Computed values

Q: What does TASK give for tetragonal BaO2 (I4/mmm) (-3% biaxial strain in the (110) plane)?
A: The calculated Eg is 3.73 eV.

Q: What does MS2 give for stannite Cu₂HgSnSe₄?
A: The calculated Eg is 0.00 eV.
When Cu2HgSnSe4 (I-42m) is measured, the band gap is 0.17 eV (tetragonal).

Task: estimate the DFT-HSE06 result for Ga₂Al₂N₃P (P3m1) (at 5 GPa).
Answer: calculated Eg 0.00 eV

Q: What does r2SCANh give for GaAl₂B₂N₅ (R3m) (-0.75% biaxial strain in the (0001) plane)?
A: The calculated Eg is 3.67 eV.

Task: estimate the DFT-HSE06 result for ordered Ca₂NCl₀.₅I₀.₅ (R3̄m).
Answer: calculated Eg 3.38 eV

Task: estimate the DFT-HSE06 result for La₂InSi (P4/mmm).
Answer: calculated Eg 0.00 eV

Task: estimate the DFT-HSE06 result for Zr4C3N (Pm-3m) (on the lattice of Ti4C3N).
Answer: calculated Eg 0.00 eV

Task: estimate the DFT (LDA) result for CSi3 (P-6m2) (+1.5% biaxial strain in the (0001) plane).
Answer: calculated Eg 0.00 eV

Q: What does DFT-HSE06 give for LiBeP (P6̄m2)?
A: The calculated Eg is 0.00 eV.

Q: What does HSE12 give for L12 NbRh₃?
A: The calculated Eg is 0.00 eV.

Q: What does rev-vdW-DF2 give for Zr₃C₂ (P3̄m1)?
A: The calculated Eg is 0.00 eV.

Task: estimate the PBE0 result for CuAu-ordered Ga₀.₅Al₀.₅N.
Answer: calculated Eg 4.89 eV